First-principles data

[harmonic transition-state theory on r2SCAN+rVV10//rev-vdW-DF2] H-transfer step from adsorbed CH2OH to the Mo(321) surface, CH2OH* → HCHO* + H* (remark: the same calculation in rev-vdW-DF2 missed its lab check on barriers): log10 of the forward rate constant in s⁻¹ (200 °C) = 8.2, log10 of the forward rate constant in s⁻¹ (300 °C) = 9.0, log10 of the forward rate constant in s⁻¹ (400 °C) = 9.6, log10 of the backward rate constant in s⁻¹ (300 °C, per site at unit coverages) = -3.5
[harmonic transition-state theory on r2SCAN+rVV10//rev-vdW-DF2] reaction Ru(cymene)* + O* → Ru* + cyclo[C(CH(CH3)2)CHCHC(CH3)(O)CHCH]* on Ru(10-15), cymene: p-cymene (remark: the same calculation in rev-vdW-DF2 missed its lab check on barriers; only an estimate, as no saddle converged): log10 of the forward rate constant in s⁻¹ (200 °C, per site at unit coverages) = -21.8, log10 of the forward rate constant in s⁻¹ (300 °C, per site at unit coverages) = -15.8, log10 of the forward rate constant in s⁻¹ (400 °C, per site at unit coverages) = -11.6, log10 of the backward rate constant in s⁻¹ (300 °C, per site at unit coverages) = -0.7
[harmonic transition-state theory on optB88-vdW//rev-vdW-DF2] SiHN(C(CH3)(NCH(CH3)2))(CH(CH3)2)* → SiN(C(CH3)(NCH(CH3)2))(CH(CH3)2)* + H* on Si-terminated CoSi2(111) (remark: the same calculation in rev-vdW-DF2 missed its lab check on barriers): log10 of the forward rate constant in s⁻¹ (200 °C) = 2.7, log10 of the forward rate constant in s⁻¹ (300 °C) = 4.5, log10 of the forward rate constant in s⁻¹ (400 °C) = 5.8, log10 of the backward rate constant in s⁻¹ (300 °C, per site at unit coverages) = 1.3
[harmonic transition-state theory on r2SCAN+rVV10//rev-vdW-DF2] H-transfer step from adsorbed CH3CHNH to the Rh(111) surface, CH3CHNH* → CH3CNH* + H* (remark: the same calculation in rev-vdW-DF2 missed its lab check on barriers; the slab's lower magnetic state isn't used): log10 of the forward rate constant in s⁻¹ (200 °C) = 10.9, log10 of the forward rate constant in s⁻¹ (300 °C) = 11.3, log10 of the forward rate constant in s⁻¹ (400 °C) = 11.6, log10 of the backward rate constant in s⁻¹ (300 °C, per site at unit coverages) = 5.8, log10 of the reaction probability per collision from the gas (300 °C) = 0.0
[harmonic transition-state theory on RPBE//rev-vdW-DF2] SiBr3Cl(a) → SiBr2Cl(a) + Br(a) step on the C49-TiSi2(021) slab terminated by Si (bulk cell with a < c < b) (remark: DFT didn't follow the whole path; the reactant is unbound in this method, so this means little): log10 of the forward rate constant in s⁻¹ (200 °C) = 3.3, log10 of the forward rate constant in s⁻¹ (300 °C) = 4.9, log10 of the forward rate constant in s⁻¹ (400 °C) = 6.1
[harmonic transition-state theory on r2SCAN+rVV10//rev-vdW-DF2] the reaction Ir(MeCp)(chd)* + O* → Ir(chd)* + cyclo[C(CH3)(O)CHCHCHCH]* on Ir(111), chd: 1,3-cyclohexadiene (remark: the same calculation in rev-vdW-DF2 missed its lab check on barriers; the path may rise further; only an estimate, as no saddle converged): log10 of the forward rate constant in s⁻¹ (200 °C, per site at unit coverages) = 6.2, log10 of the forward rate constant in s⁻¹ (300 °C, per site at unit coverages) = 7.3, log10 of the forward rate constant in s⁻¹ (400 °C, per site at unit coverages) = 8.1, log10 of the backward rate constant in s⁻¹ (300 °C, per site at unit coverages) = -15.6
[harmonic transition-state theory on optB88-vdW//rev-vdW-DF2] decomposition of surface-bound SiH3OC(CH3)(CHC(CH3)(O)) to adsorbed acetylacetonate and adsorbed SiH3 on copper (111), acac: acetylacetonate (remark: the same calculation in rev-vdW-DF2 missed its lab check on barriers; a lower, chelated state may have been missed; it probably has a faster way to split): log10 of the forward rate constant in s⁻¹ (200 °C) = 6.9, log10 of the forward rate constant in s⁻¹ (300 °C) = 7.9, log10 of the forward rate constant in s⁻¹ (400 °C) = 8.6
[harmonic transition-state theory on r2SCAN+rVV10//rev-vdW-DF2] the reaction Ni(iPr-amd)2* → Ni(iPr-amd)* + iPr-amd* on Al/Ni-terminated NiAl(110) precovered with 0.6 iPr-amd per nm², 1.64 nm² cell, iPr-amd: N,N'-diisopropylacetamidinate (remark: the same calculation in rev-vdW-DF2 missed its lab check on clean surfaces' barriers; the barrier may be far too high, as the top wasn't joined to the reactant; no saddle, as the path falls straight to the products; may be too fast, as any rise to the separated fragments isn't counted): log10 of the forward rate constant in s⁻¹ (200 °C) = 9.2, log10 of the forward rate constant in s⁻¹ (300 °C) = 9.1, log10 of the forward rate constant in s⁻¹ (400 °C) = 9.0
[harmonic transition-state theory on RPBE//rev-vdW-DF2] reaction SiCl2I2* → SiCl2I* + I* on Si-terminated ZrSi2(021) (axes c < a < b) (remark: the saddle is mainly another motion than the bond's breaking; the reactant is unbound in this method, so this means little): log10 of the forward rate constant in s⁻¹ (200 °C) = 13.0, log10 of the forward rate constant in s⁻¹ (300 °C) = 13.1, log10 of the forward rate constant in s⁻¹ (400 °C) = 13.1
[harmonic transition-state theory on rev-vdW-DF2] the reaction Mo(NH2)Cl3* → Mo(NH)Cl3* + H* on Mo/N-terminated β-Mo2N(001) (remark: this method missed its lab check on barriers): log10 of the forward rate constant in s⁻¹ (200 °C) = 1.9, log10 of the forward rate constant in s⁻¹ (300 °C) = 3.9, log10 of the forward rate constant in s⁻¹ (400 °C) = 5.3